Computed values

SrIrGa4 (Cmcm)
functional: r2SCAN
interband ε2 (3 eV): 11
interband ε2 (5 eV): 5.6

La4Si2O7Se3 (#141)
functional: r2SCAN
elastic constant (C11): 185 GPa
elastic constant (C12): 71.1 GPa
elastic constant (C13): 66.0 GPa
elastic constant (C33): 174 GPa
elastic constant (C44): 36.8 GPa
elastic constant (C66): 52.7 GPa

Na4PbSi2Te6 (C2)
functional: r²SCAN+rVV10
distance to the next valence band: 0.37 eV

PtTeICl (#11)
functional: r²SCAN+rVV10
energy of formation: -0.47 eV/atom